- nitrided SiO2 on the (11-20) face of 4H-SiC, Si atom (bonded to 4 O at 1.60 to 1.64 Å; 6.1 Å from the defect's centre; 3.5 Å into the amorphous SiO2 from the other interface) at interstitial H (charge +1; 3.1 Å into the amorphous SiO2 from the interface) in a stack: PBEsol ΔSCF on HSE06 geometries (remark: atoms' shifts narrowly missed their lab check; one small model of the interface; the frozen core made Si's shifts 12% too large in test molecules) change in the same atom's Si 2p binding energy on introducing the defect 0.44 eV, initial-state term of ΔEB(Si 2p) relative to the same atom in the defect-free model 0.46 eV, final-state (screening) contribution to the Si 2p binding energy shift relative to the same atom in the defect-free structure -0.02 eV
- HfO2/SiO2 gate stack on Si(001), Si atom (bonded to 1 O at 1.67 Å, 1 N at 1.71 Å and 2 Si at 2.30 to 2.32 Å; bonded to the added N; 0.7 Å into the Si from the Si/SiO2 interface at the channel's upper face) at a Si dangling bond (backed by two Si and one O) with added NH2 (charge 0; 0.2 Å into the amorphous SiO2 from the Si/SiO2 interface at the channel's upper face) in a stack: PBEsol ΔSCF on HSE06 geometries (remark: atoms' shifts narrowly missed their lab check; one small model of the interface; the frozen core made Si's shifts 12% too large in test molecules) Si 2p core-level shift relative to the mean binding energy inside defect-free Si 0.97 eV, initial-state (IS) core-level shift ΔEIS of Si 2p, with the mean binding energy inside the defect-free silicon taken as zero 0.33 eV, final-state contribution to the Si 2p core-level shift relative to the mean line inside defect-free Si 0.64 eV
- SiO2 film on Si3N4, Si atom (bonded to 4 N at 1.64 to 1.84 Å; 1.6 Å from the defect's centre; 3.9 Å into the amorphous Si3N4 from the interface) at an N dangling bond (backed by two Si) (charge -1; 4.4 Å into the amorphous Si3N4 from the interface) in a stack: HSE06 ΔSCF (remark: atoms' shifts narrowly missed their lab check; one small model of the interface; the frozen core made Si's shifts 12% too large in test molecules) ΔBE(Si 2p) vs. the interior mean of defect-free amorphous Si3N4 -0.99 eV
- amorphous Al2O3 on amorphous SiO2, Si atom (bonded to 4 O at 1.59 to 1.67 Å; 4.8 Å from the defect's centre; 1.3 Å into the amorphous SiO2 from the interface) at interstitial H (charge +1; 2.3 Å into the amorphous SiO2 from the interface) in a stack: HSE06 ΔSCF (remark: atoms' shifts narrowly missed their lab check; one small model of the interface; includes a wider rearrangement of the stack; the frozen core made Si's shifts 12% too large in test molecules) ΔBE(Si 2p) vs. the interior mean of defect-free amorphous SiO2 0.55 eV